DFT results

DD-PBE0 on HSE06 geometries predicts that the tin–cobalt complex (Sn_{Si}–Co_{i}) in diamond cubic elemental silicon [Fd-3m] (charge +1, spin 1, about C2v symmetry, nucleus: Si with 3 Si at 2.34 to 2.37 Å, 1 Co at 2.49 Å and 1 Sn at 2.57 Å, 2.49 Å from the atom with the most spin, mean of 2 alike) (remark: the isotropic part lacks core polarization) has a ²⁹Si Fermi contact term of -6.29 MHz and an axial component b of the ²⁹Si hyperfine tensor (A∥ = a + 2b) of 1.68 MHz. r²SCAN on HSE06 geometries predicts that the phosphorus–hydrogen complex (P_{Si}–H_{i}) in hafnon (hafnium orthosilicate) (charge -1, spin 1/2, about C1 symmetry, nucleus: Si with 4 O at 1.63 to 1.64 Å, 3.32 Å from the atom with the most spin) (remark: this charge is never the stable one; the isotropic part lacks core polarization) has a ²⁹Si Fermi contact term of 0.51 MHz and an axial component b of the ²⁹Si hyperfine tensor (A∥ = a + 2b) of -1.10 MHz. PBEsol on HSE06 geometries predicts that the boron–vacancy complex (B_{Si}–Vac_{Si}) in zinc-blende carborundum (3C polytype, charge -1, spin 1, about Cs symmetry, nucleus: Si with 4 C at 1.85 to 1.90 Å, 3.72 Å from the atom with the most spin, mean of 4 alike) (remark: the ground state is unsure; may be spin-contaminated; the isotropic part lacks core polarization) has a ²⁹Si Fermi contact term of 10.0 MHz and an axial component b of the ²⁹Si hyperfine tensor (A∥ = a + 2b) of 0.13 MHz. PBEsol on HSE06 geometries predicts that the tin–vacancy complex (Sn_{Ge}–Vac_{Si}) in zinc-blende Si0.5Ge0.5 [F-43m] (an ordered alloy, charge -1, spin 1/2, about Cs symmetry, nucleus: Si with 3 Ge at 2.39 to 2.45 Å and 1 Sn at 2.73 Å, 4.29 Å from the atom with the most spin, mean of 2 alike) (remark: sensitive to the k-mesh; the isotropic part lacks core polarization) has a ²⁹Si Fermi contact term of -45.8 MHz and an axial component b of the ²⁹Si hyperfine tensor (A∥ = a + 2b) of -6.65 MHz. HSE06 gives the hafnium–oxygen complex (Hf_{Si}–O_{N}) in beta-trisilicon tetranitride (charge 0, spin 1/2, on the N site with 3 Si at a mean 1.73 Å, about Cs symmetry, nucleus: Si with 4 N at 1.66 to 1.76 Å, 3.05 Å from the atom with the most spin, mean of 2 alike) (remark: this charge is never the stable one; the isotropic part lacks core polarization) a ²⁹Si Fermi contact term of -55.9 MHz and an axial component b of the ²⁹Si hyperfine tensor (A∥ = a + 2b) of -2.88 MHz. HSE06 gives the gallium–germanium complex (Ga_{Si}–Ge_{Si}) in α-quartz silicon dioxide [P3_221] (charge 0, spin 1/2, about C1 symmetry, nucleus: Si with 4 O at 1.60 to 1.62 Å, 3.97 Å from the atom with the most spin) (remark: HSE06, which gave the structure, may spread the hole too far; the isotropic part lacks core polarization) a ²⁹Si Fermi contact term of 2.29 MHz and an axial component b of the ²⁹Si hyperfine tensor (A∥ = a + 2b) of -0.41 MHz. r²SCAN on HSE06 geometries predicts that substitutional chromium on the silicon site in orthorhombic disilicon dinitride oxide (Si2N2O) [Cmc2_1] (charge +1, spin 1/2, about C1 symmetry, nucleus: Si with 1 O at 1.61 Å and 3 N at 1.71 to 1.76 Å, 2.97 Å from the atom with the most spin) (remark: the isotropic part lacks core polarization) has a ²⁹Si Fermi contact term of -15.9 MHz and an axial component b of the ²⁹Si hyperfine tensor (A∥ = a + 2b) of -1.42 MHz. DD-PBE0 on HSE06 geometries predicts that Si on Al's site next to Ti on Al's site in wurtzite AlN [P63mc] (charge +1, spin 1/2, about C1 symmetry, nucleus: Si with 4 N at 1.75 to 1.78 Å, part of the defect, 3.19 Å from the atom with the most spin) (remark: the isotropic part lacks core polarization) has a ²⁹Si Fermi contact term of -20.3 MHz and an axial component b of the ²⁹Si hyperfine tensor (A∥ = a + 2b) of -1.23 MHz.